First-principles data

## Mg9Nb7O24 in R3, double counting: fixed, bands: r2scan, kelvin: 600
r2SCAN+DMFT at 600 K with a fixed double counting results
magnetic ions' share of the states at the poorer edge of the gap by DMFT, taken as 0 if there is no gap or a wide band sets it: 0.00 %

## Ti2Nb8Te3Se13 in P3m1, double counting: fixed, kelvin: 600
PBEsol+DMFT at 600 K with a fixed double counting results
magnetic ions' share of the states at the poorer edge of the gap by DMFT, taken as 0 if there is no gap or a wide band sets it: 0.00 %

## VMo2Ge2 in P4/mbm, double counting: fixed, bands: r2scan, kelvin: 600
r2SCAN+DMFT at 600 K with a fixed double counting results
magnetic ions' share of the states at the poorer edge of the gap by DMFT, taken as 0 if there is no gap or a wide band sets it: 0.00 %

## PdVSe2 in C2/m, double counting: fixed, bands: r2scan, kelvin: 600
r2SCAN+DMFT at 600 K with a fixed double counting results
magnetic ions' share of the states at the poorer edge of the gap by DMFT, taken as 0 if there is no gap or a wide band sets it: 0.00 %

## iron diselenide (FeSe2) in P-3m1, double counting: fixed, kelvin: 600
PBEsol+DMFT at 600 K with a fixed double counting results
magnetic ions' share of the states at the poorer edge of the gap by DMFT, taken as 0 if there is no gap or a wide band sets it: 0.00 %

## Y2Mn3Ni in R-3m, double counting: fixed, bands: pbesol, kelvin: 600
PBEsol+DMFT at 600 K with a fixed double counting results
magnetic ions' share of the states at the poorer edge of the gap by DMFT, taken as 0 if there is no gap or a wide band sets it: 0.00 %

## Nb3Te in Pm-3n
r2SCAN+DMFT at 600 K with a fixed double counting results
magnetic ions' share of the states at the poorer edge of the gap by DMFT, taken as 0 if there is no gap or a wide band sets it: 0.00 %

## LuFe2SiC in Cmcm, double counting: fixed, bands: pbesol, kelvin: 600
PBEsol+DMFT at 600 K with a fixed double counting results
magnetic ions' share of the states at the poorer edge of the gap by DMFT, taken as 0 if there is no gap or a wide band sets it: 0.00 %

## Mn2Ni2GeSi in Pmc21, double counting: fixed, kelvin: 600
r2SCAN+DMFT at 600 K with a fixed double counting results
magnetic ions' share of the states at the poorer edge of the gap by DMFT, taken as 0 if there is no gap or a wide band sets it: 0.00 %

## MgMn2F6 in P42/mnm, double counting: following, bands: r2scan, kelvin: 600
r2SCAN+DMFT at 600 K results
magnetic ions' share of the states at the poorer edge of the gap by DMFT, taken as 0 if there is no gap or a wide band sets it: 87 %

## Cr8Ga4CN3 in P63/mmc, double counting: fixed, bands: pbesol, kelvin: 600
PBEsol+DMFT at 600 K with a fixed double counting results
magnetic ions' share of the states at the poorer edge of the gap by DMFT, taken as 0 if there is no gap or a wide band sets it: 0.00 %

## trimanganese silicide (Mn3Si) in Pm-3n, double counting: fixed, bands: pbesol, kelvin: 600
PBEsol+DMFT at 600 K with a fixed double counting results
magnetic ions' share of the states at the poorer edge of the gap by DMFT, taken as 0 if there is no gap or a wide band sets it: 0.00 %

## HfCr2 in Fd-3m, u: 6.0, j: 0.98, double counting: fixed, bands: r2scan, kelvin: 600
r2SCAN+DMFT at 600 K with U = 6 eV, J = 0.98 eV and a fixed double counting results
magnetic ions' share of the states at the poorer edge of the gap by DMFT, taken as 0 if there is no gap or a wide band sets it: 0.00 %

## W5Mo in Cmmm
r2SCAN+DMFT at 600 K with a fixed double counting results
magnetic ions' share of the states at the poorer edge of the gap by DMFT, taken as 0 if there is no gap or a wide band sets it: 0.00 %

## tau-manganese aluminum in P4/mmm, double counting: fixed, bands: pbesol, kelvin: 600
PBEsol+DMFT at 600 K with a fixed double counting results
magnetic ions' share of the states at the poorer edge of the gap by DMFT, taken as 0 if there is no gap or a wide band sets it: 0.00 %

## Mn3BN in Cmcm, double counting: fixed, bands: pbesol, kelvin: 600
PBEsol+DMFT at 600 K with a fixed double counting results
magnetic ions' share of the states at the poorer edge of the gap by DMFT, taken as 0 if there is no gap or a wide band sets it: 0.00 %